Computed values

C-type Y<sub>2</sub>O<sub>3</sub>, interstitial oxygen (O<sub>i</sub>), spin-polarized, total moment 0 μB at charge state +2 and 1 μB at charge state +1
functional: DD-r2SCAN
remark: from an extrapolated curve; such values missed their lab check
relaxation energy (charge +2, from the geometry of charge +1): 2.29 eV

4H-SiC, aluminum atom occupying a carbon lattice site (Al<sub>C</sub>), cubic-like C lattice site (k), N↑ − N↓ = 1 at charge +2 and 2 at charge +1 (moments in μB), local-minimum but not lowest-energy structure at charge +1
functional: HISS
remark: the same atoms are lower as another defect; the spin is unsure; such values missed their lab check
relaxation energy (charge +2, from the geometry of charge +1): 0.75 eV
Huang Rhys factor (charge +2, from the geometry of charge +1): 19
effective phonon energy (charge +2, along the +2/+1 configuration coordinate): 37 meV
relaxation energy (charge +1, from the geometry of charge +2): 1.20 eV
Huang Rhys factor (charge +1, from the geometry of charge +2): 38
effective phonon energy (charge +1, along the +2/+1 configuration coordinate): 30 meV

alpha-Al2O3 in R-3c, Si on Al's site, net spin 0 μB at charge +1 and 1 μB at charge 0
functional: hybrid DFT (HSE06)
remark: one charge is never the lowest (negative U); from an extrapolated curve; such values missed their lab check
relaxation energy (charge 0, from the geometry of charge +1): 2.20 eV
Huang Rhys factor (charge 0, from the geometry of charge +1): 44

C in Fd-3m, niobium on a lattice site (Nb<sub>C</sub>), spin-polarized, total moment 0 μB at charge state +1 and 1 μB at charge state 0
functional: DD-r2SCAN
remark: such values missed their lab check
relaxation energy (charge +1, from the geometry of charge 0): 0.54 eV
Huang Rhys factor (charge +1, from the geometry of charge 0): 15
effective phonon energy (charge +1, along the +1/0 configuration coordinate): 37 meV
relaxation energy (charge 0, from the geometry of charge +1): 0.81 eV
Huang Rhys factor (charge 0, from the geometry of charge +1): 31
effective phonon energy (charge 0, along the +1/0 configuration coordinate): 26 meV

monoclinic HfO2 in P21/c, Ti on Hf's site next to a vacancy of O, on the O site with 3 Hf neighbours at a mean 2.08 Å, net spin 0 μB at charge +2 and 1 μB at charge +1
functional: DD-r2SCAN
remark: such values missed their lab check
relaxation energy (charge +2, from the geometry of charge +1): 1.08 eV
Huang Rhys factor (charge +2, from the geometry of charge +1): 20
effective phonon energy (charge +2, along the +2/+1 configuration coordinate): 48 meV
relaxation energy (charge +1, from the geometry of charge +2): 1.09 eV
Huang Rhys factor (charge +1, from the geometry of charge +2): 21
effective phonon energy (charge +1, along the +2/+1 configuration coordinate): 46 meV

m-ZrO<sub>2</sub>, magnesium atom occupying a zirconium lattice site (Mg<sub>Zr</sub>), spin-polarized, total moment 1 μB at charge state -1 and 0 μB at charge state -2
functional: DFT (r2SCAN)
remark: one charge is never the lowest (negative U); from an extrapolated curve; such values missed their lab check
relaxation energy (charge -1, from the geometry of charge -2): 0.62 eV
Huang Rhys factor (charge -1, from the geometry of charge -2): 15

diamond cubic Si in Fd-3m, C on Si's site next to Sb on Si's site, net spin 0 μB at charge +1 and 1 μB at charge 0
functional: hybrid DFT (HSE06)
remark: the pair isn't bound at some charges; such values missed their lab check
relaxation energy (charge +1, from the geometry of charge 0): 0.48 eV
Huang Rhys factor (charge +1, from the geometry of charge 0): 13
effective phonon energy (charge +1, along the +1/0 configuration coordinate): 38 meV
effective phonon energy (charge 0, along the +1/0 configuration coordinate): 20 meV
emission width at 0 K (hole capture at charge 0): 0.29 eV

monoclinic Ga<sub>2</sub>O<sub>3</sub>, lithium atom occupying a gallium lattice site neighboring interstitial hydrogen (Li<sub>Ga</sub>–H<sub>i</sub>), on Ga bonded to 4 O at 1.84 Å on average, magnetization 2 μB per cell at charge +1 and 1 μB per cell at charge 0
functional: DD-r2SCAN
remark: such values missed their lab check
relaxation energy (charge +1, from the geometry of charge 0): 1.30 eV
Huang Rhys factor (charge +1, from the geometry of charge 0): 30
effective phonon energy (charge +1, along the +1/0 configuration coordinate): 38 meV
relaxation energy (charge 0, from the geometry of charge +1): 1.46 eV
Huang Rhys factor (charge 0, from the geometry of charge +1): 30
effective phonon energy (charge 0, along the +1/0 configuration coordinate): 43 meV

rutile TiO<sub>2</sub>, iridium atom occupying a titanium lattice site (Ir<sub>Ti</sub>), spin-polarized, total moment 2 μB at charge state +3 and 3 μB at charge state +2
functional: DFT (r2SCAN)
remark: the spin is unsure; depends on the cell's size; from an extrapolated curve; such values missed their lab check
relaxation energy (charge +3, from the geometry of charge +2): 0.49 eV
Huang Rhys factor (charge +3, from the geometry of charge +2): 7.5

MgO in Fm-3m, Pt on Mg's site, net spin 0 μB at charge +2 and 1 μB at charge +1
functional: hybrid DFT (HSE06)
remark: such values missed their lab check
relaxation energy (charge +2, from the geometry of charge +1): 1.72 eV
Huang Rhys factor (charge +2, from the geometry of charge +1): 23
effective phonon energy (charge +2, along the +2/+1 configuration coordinate): 70 meV
relaxation energy (charge +1, from the geometry of charge +2): 1.79 eV
Huang Rhys factor (charge +1, from the geometry of charge +2): 26
effective phonon energy (charge +1, along the +2/+1 configuration coordinate): 64 meV

wurtzite ZnO, carbon atom occupying an oxygen lattice site (C<sub>O</sub>), spin-polarized, total moment 0 μB at charge state +4 and 1 μB at charge state +3
functional: DFT (r2SCAN)
remark: the same atoms are lower as another defect; one charge is never the lowest (negative U); an unsure charge correction; from an extrapolated curve; such values missed their lab check
relaxation energy (charge +3, from the geometry of charge +4): 1.00 eV
Huang Rhys factor (charge +3, from the geometry of charge +4): 55

BN in F-43m, Ti on B's site, net spin 1 μB at charge 0 and 2 μB at charge -1
functional: DFT (r2SCAN)
remark: such values missed their lab check
relaxation energy (charge 0, from the geometry of charge -1): 0.43 eV
Huang Rhys factor (charge 0, from the geometry of charge -1): 4.2
effective phonon energy (charge 0, along the 0/-1 configuration coordinate): 85 meV
relaxation energy (charge -1, from the geometry of charge 0): 0.41 eV
Huang Rhys factor (charge -1, from the geometry of charge 0): 4.0
effective phonon energy (charge -1, along the 0/-1 configuration coordinate): 83 meV